- (110) Pd5Co3Fe2 surface (P4/mmm, No. 123): r2SCAN electron work function 4.90 eV
- (001) Be2CuPt surface (P4/mmm, No. 123): r2SCAN electron work function 4.28 eV
- BaW3ReN5 (P4mm), (110) surface: r²SCAN+rVV10 electron work function 3.95 eV
- (110) TiSc2N3 surface (P4/nmm, No. 129): r2SCAN electron work function 2.52 eV
- (331) AlZrCo2 surface (Fm-3m, No. 225): r2SCAN electron work function 3.72 eV
- (111) Al2TiGe surface (P4_2/mmc, No. 131): r2SCAN electron work function 4.17 eV
- (010) FeZrSi2 surface (Pbam, No. 55): r2SCAN electron work function 3.47 eV
- (001) In4AuCuRh6Mn4 surface (P2_1, No. 4): r2SCAN electron work function 4.59 eV
- (001) TiSiSb surface (P4/nmm, No. 129): r2SCAN electron work function 4.68 eV
- Ni9Ir2Zn (P-3m1), (10-10) surface: r2SCAN electron work function 4.71 eV
- (100) Cu3Ir8Ta5Ti3Si8 surface (Amm2, No. 38): r2SCAN electron work function 4.46 eV
- (111) PtSi2 surface (Cmce, No. 64): r2SCAN electron work function 4.96 eV